Calculated properties

CH2CHCCH on a C54 TiSi2(131) surface terminated by both Si and Ti atoms (indexed with a < b < c) | r2SCAN+rVV10//rev-vdW-DF2 (remark: the same calculation in rev-vdW-DF2 missed its lab check on binding energies) | Gibbs adsorption energy within the harmonic approximation at 200 °C and 10 Pa: -2.30 eV | Gibbs adsorption energy within the harmonic approximation at 300 °C and 10 Pa: -2.00 eV | Gibbs adsorption energy within the harmonic approximation at 400 °C and 10 Pa: -1.70 eV
neutral hydrolysis of the Si-O bond of Si(C6H5)(OH)2-OSiH3 in water (cluster model of a low-k film or silane monolayer), 3 further explicit waters, in pure water, associative path | ωB97M-V/C-PCM//B3LYP-D4 (remark: this method missed its lab check) | overall free-energy barrier ΔG‡ (25 °C, largest climb from the reactants or any earlier minimum): 96.4 kJ/mol | per-bond log10 TST rate (rate in s⁻¹) in water alone at T = 25 °C: -4.1
adsorbed O3 on Rh(111) (cyclopentadienyl precoverage 1.9 nm⁻²), 1.57 nm² cell | RPBE//rev-vdW-DF2 (remark: the same calculation in rev-vdW-DF2 missed its lab check on clean surfaces; includes a transfer of charge that depends on the cell, and is probably overstated; an adsorbed state may be short-lived; only a state on top of the layer, and a chemisorbed one may have been missed; it may split as it lands) | adsorption energy E_ads (negative = bound): -0.55 eV
aqueous [Mo(SO4)(H2O)5]⁺, octahedral, quartet, ligand bound by 1 sulfuryl O; ligand, in any protonation state: sulfate | B3LYP-D4/C-PCM with 12 explicit outer waters | ⟨d(Mo–O_sulfuryl)⟩: 2.097 Å | mean Mo–O(water) bond distance: 2.139 Å | number of H-bonds donated by the solute to the outer waters: 8 | number of H-bonds accepted from outer-shell waters: 4
a-InGaZnO (In:Ga:Zn = 2:3:1), O atom (bonded to 1 In and 2 Ga at 1.82 to 2.26 Å) (the higher in coupling of 2 such), defect-free, quenched sample 3 | HSE06 on r2SCAN geometries (remark: such values missed their lab check; a learned potential made the glass) | C_Q(¹⁷O): 5.19 MHz
reaction Al(acac)(CH3)2* → Al(CH3)2* + acac* on Al/Cu-terminated η2-CuAl(001) (axes b < c < a), acac: acetylacetonate | r2SCAN+rVV10//rev-vdW-DF2 (remark: this method puts whole depositions too far uphill) | reaction energy E_rxn, non-interacting separate adsorbates: 0.97 eV
amorphous gallium-zinc oxide (1:5 Ga:Zn), O atom (bonded to 4 Zn at 1.87 to 2.08 Å), defect-free, quenched sample 4 | r2SCAN meta-GGA (remark: such values missed their lab check; a learned potential made the glass; the sign means little, as η is near 1) | C_Q(¹⁷O): -2.28 MHz | η_Q: 0.90
amorphous Ga2O3, Ga atom (bonded to 4 O at 1.78 to 1.89 Å), defect-free, quenched sample 8 | HSE06 on r2SCAN geometries (remark: such values missed their lab check; a learned potential made the glass) | NQCC C_Q for Ga-71: -24.6 MHz
bare In0.5Ga0.5As(110), etch step *AsH + HCl(g) → Cl (on 1 In) + *AsH-H (HCl splitting its H-Cl bond; once the site has reacted with 1 HCl), 1.46 nm² cell | rev-vdW-DF2//r2SCAN+rVV10 (remark: not checked against measurements; a barrierless path may exist; the alloy is an ordered stand-in) | forward barrier from the adsorbed state: 0.83 eV | TS energy relative to isolated reactants: 0.13 eV | back-reaction barrier: 0.52 eV
ordered Hf0.5Zr0.5O2 (No. 7), S substituting for O, on the O site with 2 Hf + 1 Zr neighbours at a mean 2.11 Å, net spin 1 μB at charge +1 and 0 μB at charge 0 | r2SCAN + one-dimensional multiphonon theory with HSE06 coupling (remark: one charge is never the lowest (negative U); the host also self-traps holes; from an extrapolated curve; such values missed their lab check badly, and real capture can be far faster) | σ_p (direct multiphonon, 300 K, q = 0): 4.1e-15 cm²
Pt(111) (clean surface), ordered monolayer of the phosphonic acid C11H23O3P (R-PO(OH)2 → RPO3H* + ½ H2, R = undec-10-enyl), 3.75 molecules per nm², 1 per cell | optB88-vdW on rev-vdW-DF2 geometries (remark: not checked against measurements) | per-molecule reaction energy ΔE_r (from the uncoated surface and gaseous reactant, ΔE_r < 0 favorable): -2.09 eV
uncovered, distorted (100) face of TaN in its cubic phase, surface N atom (bonded to 5 Ta, and to Mg of the adsorbate; 0.5 Å below the adsorbate-free surface's top heavy atom) beside intact adsorbed MgCp2, coverage 0.65 per nm² | r2SCAN on r2SCAN+rVV10 geometries (remark: the thin slab distorts; the surface is metastable, as it has a lower form; partly dissociated, with a bond stretched by over 18%) | Bader effective charge of nitrogen in the ground state: -1.87 e | q_Bader(N) with the core hole (hole charge included): -1.53 e
2H-MoS2 (P63/mmc) substitutionally doped with tantalum to 5.8×10²⁰ cm⁻³ (3.12% of the molybdenum sites), bulk layered crystal, periodic array of neutral dopants, at the undoped r2SCAN+rVV10 lattice, no spin-orbit coupling | TASK on r2SCAN+rVV10 geometries (remark: not checked against measurements) | energy shift of the top of the valence band on doping, with the cores of the host atoms lined up: 0.067 eV | spectral weight P_Km(k) of the valence band edge state: 96 % | Ta-projected weight of the valence-band edge: 2.2 % | shift of the conduction band minimum on doping, referenced to the host atomic cores: 0.023 eV | band-unfolding weight of the CBM state: 96 % | Ta contribution to the conduction band minimum: 0.2 %
Si0.5Ge0.5(001) channel strained to Si with HfO2/SiO2 as gate dielectric, model's 2 Hf atoms bonded to five O in the amorphous HfO2 in a stack | PBEsol on HSE06 geometries (remark: atoms' shifts narrowly missed their lab check; one small model of the interface; the alloy is an ordered stand-in; the frozen core made Hf's shifts 21% too large in test molecules) | mean initial-state Hf 4f core-level shift (CLS), referenced to the average BE inside the a-HfO2: 0.11 eV | minimum Hf 4f binding-energy shift in the initial-state approximation, referenced to the mean line inside the amorphous HfO2 layer: -0.18 eV | highest initial-state Hf 4f CLS from the average line in the interior of the amorphous HfO2: 0.39 eV
perovskite (SrZrO3)_8 containing 1 Zr-site Ta and 1 O-site N, lowest arrangement found, stress-free, space group P1 | DD-PBE0 on r2SCAN+rVV10 geometries (remark: not checked against measurements) | computed energy gap: 4.7 eV
monoclinic zirconium oxide (No. 14), pair made of Y substituting for Zr and Mg substituting for Zr, in its lowest form at each charge | r2SCAN meta-GGA (remark: the pair may not be bound; not checked against measurements) | defect relaxation volume in charge state -3 at E_F = E_VBM: 10.3 Å3 | defect relaxation volume in charge state -3 at E_F = E_CBM: 9.9 Å3 | biaxial strain coefficient of the formation energy ((001) plane, tensile strain positive) in charge state -3, Fermi energy at the valence-band maximum: -198 meV/% | linear coefficient of E_f(ε) for uniaxial stress in the [100] direction, ε > 0 in tension, charge state -3, ε_F at the VBM: -160 meV/%
molybdenum (Mo) (No. 229), interstitial B paired with Al substituting for Mo, 108-site supercell, 1.96 Å apart, sharing 4 host neighbours, B beside 5 Mo | PBEsol on rescaled r2SCAN geometries (remark: not checked against measurements; too high if a lone guest has a lower form; the interaction reaches far, so further shells and periodic images may matter) | binding energy E_b (positive values indicate an attractive interaction): 0.329 eV
ordered In0.25Al0.75As (No. 215), P substituting for In, an ordered alloy | HSE06 hybrid DFT | nearest-neighbour distance d_NN of P (neighbour: As), charge -1: 2.41 Å | phosphorus displacement from the lattice site in the -1 charge state: 1.14 Å
Si(CH3)(OH)2–OSiH3 + H3PO4 (aqueous Si–O cleavage, low-k organosilicate cluster model), 6 further explicit waters, etchant at 1 mol/L, associative path | ωB97M-V/SMD//B3LYP-D4 (remark: this method missed its lab check) | electronic energy of the entrance-channel complex relative to the separated-reactant asymptote: -56.9 kJ/mol | ΔE_elec of TS1 (Si–O formation, 2 H transfers) vs. separated reactants: 4.6 kJ/mol | electronic energy ΔE of the second TS (rupture of the Si–O bond) measured from the separated reactants: -4.6 kJ/mol | electronic energy of the product complex relative to the isolated reactants: -38.1 kJ/mol
substitutional beryllium on an tungsten site in a-W2C, mean over sites | RPBE on r2SCAN geometries (remark: not checked against measurements; a learned potential made the glass) | substitutional formation energy referenced to bulk Be and bulk W: 0.06 eV
bare AlN(10-10), C atom (in C3H8N; bonded to 3 H and N) of reacted Hf(NEtMe)4 (split into C9H24HfN3 (on Al and N) and C3H8N (on Al)), coverage 0.59 per nm² | HSE06 ΔSCF on r2SCAN+rVV10 geometries (remark: not checked against measurements; other products may be lower) | C 1s binding-energy shift relative to gas-phase Hf(NEtMe)4 (C bonded to 3 H and N), averaged over 4 atoms of this kind: -0.50 eV
diffusion of the pair of substitutional W and a vacancy on Al sites along the (112)[1-10] symmetric tilt grain boundary in θ-CuAl2 | DFT (PBEsol) (remark: not checked against measurements; the defect's lowest form includes an antisite, and might come apart; a path might leave an antisite behind; may depend on the cell's width; a lower path may exist) | [1-10] migration barrier: 2.34 eV | [11-1] migration barrier: 2.34 eV | excess migration barrier over bulk for the easiest direction: 1.16 eV | migration barrier in the easiest direction minus the bulk's, plus the segregation energy: -0.25 eV
migration of the H atom deeper into TaSi2 at its Si-terminated (10-12) surface, 1.0 H atoms/nm², from its most stable site up to 2.15 Å deep to that 2.15 to 4.3 Å deep | r2SCAN+rVV10 on rescaled rev-vdW-DF2 geometries (remark: not checked against measurements; not the effective barrier, as the route passes a lower minimum that would trap the atom) | saddle-point energy relative to the initial site, ZPE not included: 0.52 eV
bare (0001)-oriented Ru, band of the C-H stretch of CH bonded to two C and Ru (the lower in wavenumber of 2 such; 4 modes per cell) at the reacting site after the step RuCp2 → Ru(C5H5)* + C5H5*, 1.0 nm² cell | DFT (PBEsol) (remark: such values missed their lab check in r2SCAN+rVV10; the product may have lower forms) | mean harmonic wavenumber weighted by IR intensity: 3086 cm-1
Ni adatom on single-layer 1T-HfSe2 | DFT (PBEsol) (remark: the same calculation in r2SCAN+rVV10 missed its lab check on metal adatoms) | adsorption energy referenced to the isolated gas-phase atom (negative if bound): -5.008 eV
α-Al2O3 (R-3c), C on O's site next to a vacancy of O, net spin 0 μB at charge 0 and 1 μB at charge -1 | HSE06 hybrid DFT (remark: a lower electronic state was found; from an extrapolated curve; such barriers missed their lab check, and real ones can be far lower) | classical h⁺ capture barrier (CCD curve crossing, q_initial = -1): 2.32 eV
RuO4 adsorbed on hydroxylated wurtzite ZnO(0001), with 5.6 bridging OH per nm², coverage 0.92 per nm², intact | r2SCAN+rVV10 (remark: the gap nearly closes, so it's sensitive to the cell and method; the slab has an unscreened polarization field; a bond of the surface opens) | adsorbate charge state from Bader charge analysis (net charge, electron gain negative): -0.77 e | VL shift upon adsorption: 1.13 eV | size of the Hirshfeld-partitioned spin moment on the adsorbed species: 0.73 μB
Co(CO)_ads → Co_ads + CO_ads on cobalt (0001) | harmonic transition-state theory on r2SCAN+rVV10//rev-vdW-DF2 (remark: the same calculation in rev-vdW-DF2 missed its lab check on barriers; a ligand is bound by another atom than usual) | log10 k_f(200 °C) in s⁻¹: 12.2 | log10 k_f(300 °C) in s⁻¹: 12.3 | log10 k_f(400 °C) in s⁻¹: 12.4
amorphous InGaZnO4 surface with 6.9 OH groups per nm², band of the bend of OH bonded to Ga (the lower in wavenumber of 2 such; one mode per cell) at the reacting site before the step O-ZrCl3* + H2O → O-ZrCl2(OH)* + HCl (earlier: ZrCl4 binds at O-H and loses Cl as HCl), 1.2 nm² cell | DFT (PBEsol) (remark: not checked against measurements; one small patch, and a learned potential made the glass; other bonds also changed, which the equation doesn't show; rough, from few k-points) | IR band intensity per simulation cell (sum over both field directions parallel to the surface): 80 km/mol
β-Si3N4(0001) covered with NH2 (6.0 nm⁻²) and NH (6.0 nm⁻²), band of the symmetric N-H stretch of weakly hydrogen-bonded NH2 bonded to Si (6 modes per cell) at the reacting site before the step N-H* + HfBr4 → N-HfBr3* + HBr, 1.5 nm² cell | DFT (PBEsol) (remark: not checked against measurements) | IR band intensity per simulation cell (electric field along the surface normal): 14 km/mol
intermediate formed when MoO2Cl2 undergoes gas-phase ligand exchange with BBr3 to yield MoO2BrCl and BBr2Cl, singlet, with both the old and the new bonds | ωB97M-V//ωB97X-D3(BJ) (remark: not checked against measurements) | relative enthalpy ΔH at 298 K (isolated reactants taken as zero): 22.6 kJ/mol
Te-doped 4H-SiC (P6₃mc, 1.56% of C sites substituted, 7.6×10²⁰ cm⁻³), periodic array of neutral dopants, site beside 4 Si (hexagonal), at the undoped r2SCAN lattice, lowest competing form, site symmetry 3m | r2SCAN meta-GGA (remark: not checked against measurements) | energy relative to the preferred form with site symmetry m: 0.22 eV | mean Te nearest-neighbour bond length: 2.373 Å | distance from Te to its closest neighboring atom: 2.358 Å | longest first-neighbour distance around the tellurium atom: 2.378 Å | Te off-centering distance: 0.05 Å